(101) face of alpha-cristobalite SiO2 carrying 4.9 hydroxyls per square nanometre as single silanols, N atom (in a molecule with no bond to the surface; bonded to 2 C and Si; accepting an H bond from O; one of 2 alike) of intact adsorbed SiH2(NMe2)2, θ = 0.61 nm⁻²; HSE06 ΔSCF on r²SCAN+rVV10 geometries (remark: its lab check passed, but had no case like this); core-level N 1s binding energy (from the vacuum level of the adsorbate-free surface, calibrated to one measured line) 404.72 eV
hydroxylated (-111) surface of monoclinic HfO2 with 2.3 terminal and 2.3 bridging OH groups per nm², N atom (in C6H19N3OTa; bonded to 2 C and Ta, and to Hf of the surface) of the adsorbed product of the step O-Ta(NMe2)4* + H2O → O-Ta(NMe2)3(OH)* + HNMe2 (earlier: Ta(NMe2)5 binds at O-H and loses NMe2 as HNMe2), θ = 0.76 nm⁻²; PBEsol ΔSCF on r²SCAN+rVV10 geometries (remark: its lab check passed, but had no case like this; the product may have lower forms); core-level N 1s binding energy (from the vacuum level of the adsorbate-free surface, calibrated to one measured line) 403.38 eV
bare β-Si3N4(10-10), surface N atom (bonded to 2 Si, and to Al of the adsorbate; level with the adsorbate-free surface's top heavy atom; one of 2 alike) beside reacted AlMe3 (split into CH3Al (on N) and 2 × CH3 (on Si)), coverage 0.76 per nm²; r²SCAN ΔSCF on r²SCAN+rVV10 geometries (remark: its lab check passed, but had no case like this; other products may be lower); core-level N 1s binding energy (from the vacuum level of the adsorbate-free surface, calibrated to one measured line) 402.54 eV; core-level N 1s binding-energy shift (relative to the substrate's own line) -0.97 eV; initial-state part of the N 1s shift (relative to the substrate's own line) -1.07 eV; final-state (screening) part of the N 1s shift (relative to the substrate's own line) 0.10 eV
Ir(111) with one fcc-bound O atom per four top-layer Ir atoms (2×2 periodicity), N atom (bonded to 2 C and Si) of intact adsorbed SiH3(NEt2), θ = 0.98 nm⁻²; PBEsol ΔSCF on r²SCAN+rVV10 geometries (remark: its lab check passed, but had no case like this; at best metastable, as a reacted form is lower); core-level N 1s binding energy (from the Fermi level, calibrated to one measured line) 398.32 eV
Mo(110)-(2×1) with 0.5 ML of O in threefold hollow sites, N atom (in C8H21N2Si; bonded to H, C and Si; donating an H bond to O) of reacted SiH2(NHtBu)2 (split into C8H21N2Si (on O) and H (on Mo)), θ = 0.55 nm⁻²; r²SCAN ΔSCF on r²SCAN+rVV10 geometries (remark: its lab check passed, but had no case like this; other products may be lower); core-level N 1s binding energy (from the Fermi level, calibrated to one measured line) 398.54 eV
clean (100) facet of the cubic polymorph of TaN (distorted structure), N atom (bonded to 2 N, and to Ta of the surface) of intact adsorbed benzotriazole, θ = 0.65 nm⁻²; PBEsol ΔSCF on r²SCAN+rVV10 geometries (remark: its lab check passed, but had no case like this; the thin slab distorts; the surface is metastable, as it has a lower form; the slab is probably too thin, so it may be 0.4 eV off); core-level N 1s binding energy (from the Fermi level, calibrated to one measured line) 399.31 eV; core-level N 1s binding-energy shift (relative to the substrate's own line) 0.68 eV
hydroxylated anatase TiO2(001), with 4.7 terminal OH per nm², N atom (bonded to 3 C; one of 2 alike) of intact adsorbed 1,3-dimethylimidazol-2-ylidene, coverage 0.78 per nm²; HSE06 ΔSCF on r²SCAN+rVV10 geometries (remark: the real surface's full reconstruction is left out; at best metastable, as a reacted form is lower); core-level N 1s binding energy (from the vacuum level of the adsorbate-free surface, calibrated to one measured line) 406.51 eV
bare alpha-Al2O3 (0001), N atom (in C6H16NSi; bonded to 2 C and Si, and to Al of the surface) of the adsorbed product of the step SiH3* → SiH2* + H* (earlier: SiH3(NiPr2) dissociates at its bond to NiPr2), θ = 0.73 nm⁻²; HSE06 ΔSCF on r²SCAN+rVV10 geometries (remark: its lab check passed, but had no case like this; the product may have lower forms); core-level N 1s binding energy (from the vacuum level of the adsorbate-free surface, calibrated to one measured line) 403.09 eV
NH/TiN(111) (1 ML, bulk-continuation N sites), surface N atom (bonded to 3 Ti; accepting an H bond from N; 0.1 Å below the adsorbate-free surface's top heavy atom) beside reacted NH2 (turned into NH3 (with H from the slab, with no bond to the surface)), θ = 1.08 nm⁻²; RPBE ΔSCF on r²SCAN+rVV10 geometries (remark: its lab check passed, but had no case like this; an idealized termination; other products may be lower); core-level N 1s binding energy (from the Fermi level, calibrated to one measured line) 395.65 eV; core-level N 1s binding-energy shift (relative to the substrate's own line) -1.56 eV
bare Cu(111), N atom (bonded to 2 C and Si, and to Cu of the surface) of intact adsorbed SiH3(NMe2), coverage 1.14 per nm²; r²SCAN ΔSCF on r²SCAN+rVV10 geometries (remark: its lab check passed, but had no case like this); core-level N 1s binding energy (from the Fermi level, calibrated to one measured line) 398.94 eV
bare GaN(10-10), surface N atom (bonded to 3 Ga, and to Sn of the adsorbate; 0.1 Å above the adsorbate-free surface's top heavy atom) beside intact adsorbed Sn(NMe2)4, coverage 1.01 per nm²; r²SCAN ΔSCF on r²SCAN+rVV10 geometries (remark: its lab check passed, but had no case like this); core-level N 1s binding energy (from the vacuum level of the adsorbate-free surface, calibrated to one measured line) 401.95 eV; core-level N 1s binding-energy shift (relative to the substrate's own line) 0.16 eV; initial-state part of the N 1s shift (relative to the substrate's own line) 0.22 eV; final-state (screening) part of the N 1s shift (relative to the substrate's own line) -0.06 eV
O(2×2)/Ru(0001) surface with hcp-site O at 1/4 ML coverage, N atom (bonded to 2 C and Hf; one of 2 alike) of intact adsorbed Hf(NEtMe)4, θ = 0.57 nm⁻²; PBEsol ΔSCF on r²SCAN+rVV10 geometries (remark: its lab check passed, but had no case like this); core-level N 1s binding energy (from the Fermi level, calibrated to one measured line) 398.00 eV